Computed values

Formula  Symmetry  System  Method  Result
Hf<sub>2</sub>CrRh  P4/mmm, #123  (110) slab, 4.5 Å thick  HISS  electronic DOS in a window of about ±0.2 eV centered on the Fermi energy 0.546 states/eV per atom; spin polarisation of the electronic states near the Fermi level -33.71 %; highest spin moment of any atom 3.789 μB
Nb<sub>2</sub>CrMn  P4/mmm, #123  V<sub>Nb</sub><sup>0</sup> defect, 32 atoms/cell  BEEF-vdW  electronic DOS in a window of about ±0.4 eV centered on the Fermi energy 1.048 states/eV per atom